Calculated properties

C1b MnPtSn; DFT-r2SCAN; ΔEf: -0.6 eV per atom
antiperovskite Fe3NPt; DFT-r2SCAN; ΔEf: -0.2 eV per atom
GeO2Sc2 (I4/mmm, No. 139); DFT-r2SCAN; ΔEf: -2.6 eV per atom
triclinic Ca2P2O7·2H2O; r2SCAN+rVV10; ΔEf: -2.4 eV per atom
jervisite (NaO6ScSi2); DFT-r2SCAN; ΔEf: -3.2 eV per atom
AlC4Ti8 (I4/m, No. 87); DFT-r2SCAN; ΔEf: -0.7 eV per atom
Ge3N2Th4 (I4/mmm, No. 139); DFT-r2SCAN; ΔEf: -1.1 eV per atom
BCNd2 (C2/m, No. 12); optB86b-vdW; ΔEf: -0.3 eV per atom